Task: estimate the HSE06 result for a Ge dangling bond (backed by two Ge and one O) near the interface of GeO2 on Ge(001) (0.9 Å into the Ge from interface 1, total charge 0, reaction: Ge-H → bare Ge + H in a nearby bond) (remark: one path at one site in one model; not checked against measurements).
Answer: forward activation energy 1.98 eV, E_TS − E_FS 0.65 eV and reaction energy, ΔE 1.33 eV

Q: What does PBEsol on HSE06 geometries give for interstitial H (charge +1; 0.5 Å into the amorphous SiO2 from the interface; nearest its centre are H at 0.0 Å, Si at 1.5 Å and O at 2.4 Å) in a stack of SiO2/Si(001) (model 3) (remark: atoms' shifts narrowly missed their lab check; one small model of the interface; includes a wider rearrangement of the stack)?
A: The defect-induced O 1s core-level binding-energy shift without final-state effects, for an individual atom 3.7 Å from the defect centre is 0.24 eV.